{"formula": "tetragonal (P4mm) PbTiO3(001) sandwiched between short-circuited Pt(001) electrodes", "case": "17 cation planes thick, ending in PbO, fcc Pt strained to fit the film, abrupt single-domain model, with Ba in place of all the outermost cations at its top interface, polarized away from the top interface, planes counted from the interface that the polarization points away from", "xc": "r²SCAN+rVV10", "remark": "not checked against measurements", "mean cation Bader charge in cation plane 7 [e]": 1.43, "mean cation Bader charge in cation plane 8 [e]": 2.29, "mean cation Bader charge in cation plane 9 [e]": 1.43, "mean cation Bader charge in cation plane 10 [e]": 2.29, "mean cation Bader charge in cation plane 11 [e]": 1.43, "mean cation Bader charge in cation plane 12 [e]": 2.29}